1. Nb2O3BrCl3 [Pna21]: an optimally tuned hybrid with spin-orbit coupling theoretical electronic band gap 4.7 eV
2. tetragonal Li1 Mg2 Zr1 [P4/mmm, No. 123]: DFT-PBE theoretical electronic band gap 0.0 eV
3. Li3Mg3P2N [I-4m2]: DFT-r2SCAN theoretical electronic band gap 1.9 eV
4. trigonal N3 Sc2 Ti1 [P-3m1, No. 164]: DFT-r2SCAN theoretical electronic band gap 0.0 eV